Calculated properties

| Crystal | Case | Method | Length of the shortest bond between central Sb and ligand O [angstrom] | Longest center-to-ligand Sb–O distance [angstrom] | O–Sb–O valence angle [°] |
|---|---|---|---|---|---|
| gaseous Sb(OH)2⁺ | singlet, cation of: dihydroxoantimony | ωB97X-D3(BJ) | 1.867 | 1.883 | 95 |